third transition state in the aqueous cleavage of the Ti-O bond of TiF3-OSi(OH)3 (a cluster model of a silicate of Ti) by HF with H3O⁺, 3 further explicit waters, etchant at 1 mol/L, its parts already together, a path on which the metal first binds the new group; at this point: Ti-O breaks
functional: ωB97M-V/SMD//B3LYP-D4
Wiberg index of the scissile Ti–O bond to the leaving group: 0.03
intrinsic atomic orbital partial charge on the central titanium atom: 1.71 e
leaving-oxygen IAO charge: -0.91 e

the second intermediate in the aqueous cleavage of the Ti-O bond of Ti(OH)2F-OTi(OH)3 (a cluster model of TiO2) by HF2⁻, 3 further explicit waters, etchant at 1 mol/L, a path on which the metal first binds the new group; at this point: with the bond whole and a new group other than water on the metal
functional: ωB97M-V/SMD//B3LYP-D4
Wiberg index of the scissile Ti–O bond to the leaving group: 1.25

transition state for hydrolysis of the Ti-O bond of the Ti(OH)<sub>3</sub>-OTi(OH)<sub>3</sub> cluster model of TiO<sub>2</sub> in water, 1 further explicit water, in pure water, hydrolysis; at this point: Ti-O breaks
functional: ωB97M-V/SMD//B3LYP-D4
Wiberg index of the scissile Ti–O bond to the leaving group: 0.05
intrinsic atomic orbital partial charge on the central titanium atom: 1.53 e
leaving-oxygen IAO charge: -0.82 e

third intermediate along the aqueous H<sub>3</sub>PO<sub>4</sub> etching pathway of TiO<sub>2</sub>, modeled as Ti-O bond cleavage in the Ti(OH)<sub>3</sub>-OTi(OH)<sub>3</sub> cluster, 1 further explicit water, etchant at 1 mol/L, a path on which the metal first binds the new group; at this point: with the bond whole and a new group other than water on the metal
functional: ωB97M-V/SMD//B3LYP-D4
Wiberg index of the scissile Ti–O bond to the leaving group: 0.32
intrinsic atomic orbital partial charge on the central titanium atom: 1.48 e
leaving-oxygen IAO charge: -0.78 e

fourth transition state in the aqueous cleavage of the Ti-O bond of Ti(OH)2F-OTi(OH)3 (a cluster model of TiO2) by H2O2 (keeping its O-O bond), 3 further explicit waters, etchant at 1 mol/L, a path on which the metal first binds the new group; at this point: Ti-O breaks
functional: ωB97M-V/SMD//B3LYP-D4
Wiberg index of the scissile Ti–O bond to the leaving group: 0.08
intrinsic atomic orbital partial charge on the central titanium atom: 1.49 e
leaving-oxygen IAO charge: -0.81 e